Calculated properties

formula  space group  system  functional  result  experiment
HgCu2SiSTe2Se  Cm  [001], [010] shear strain component = +1.2%  DFT-HSE06  calculated smallest direct gap 1.133 eV; energy relative to the unstrained cell 0.303 meV/atom; shear stress 0.329 GPa  -
ordered Mg0.6Zn0.4O  Immm  -  RS-DDH  calculated smallest direct gap 5.685 eV  -
Sr2SCl2  R-3m  -  HSE06+D3(BJ)  calculated smallest direct gap 5.230 eV  -
ferroelectric LiNbO3  R3c  -0.5% biaxial strain in the (11-20) plane  evGW@r2SCAN  calculated smallest direct gap 5.990 eV  unstrained LiNbO3 (R3c): smallest direct gap 4.3 eV (single crystal, 298 K, direct transition)
ordered CuAlSe0.5S0.5Te  C2  -  Hartree-Fock  calculated smallest direct gap 7.764 eV  -
ordered Sc0.5In0.25Al0.25N  Cmmm  ε_biax = -3% in the (100) plane  r2SCAN0  calculated smallest direct gap 2.847 eV  -
AgCs2As  Cmcm  (001)-plane biaxial strain: +4.5%, cell clamped out of plane  HISS+SOC  calculated smallest direct gap 1.632 eV  -
SrCsH2F  P4/mmm  at p = 1 GPa  DFT (LDA)  calculated smallest direct gap 2.118 eV  -
AuYSe2  C2/m  -  GW (G₀W₀@PBEsol)  calculated smallest direct gap 3.281 eV  -
Te3SeO8  C2  -  optB86b-vdW  calculated smallest direct gap 2.883 eV  -
ordered GeS0.2Se0.4Te0.4  R3m  -  DFT-HSE06  calculated smallest direct gap 0.599 eV  -
Na4RaP2  R-3m  -3% uniaxial strain along [1-100], other dimensions held  N12-SX  calculated smallest direct gap 1.452 eV; energy relative to the unstrained cell 6.069 meV/atom; uniaxial stress, positive in tension -2.384 GPa  -